Within r2SCAN, molecular N2 at an interstitial site in a-Ga-Zn-O (Ga:Zn atomic ratio 1:2) (charge 0, as an N2 molecule, with N bonded to Zn at 2.42 Å, and N bonded to no metal) (remark: a learned potential made the glass) is found to have a N-N bond length of 1.097 Å, a highest harmonic wavenumber of the defect's atoms, with the host held of 2357 cm-1 and a mean Bader charge of that N of -0.04 e.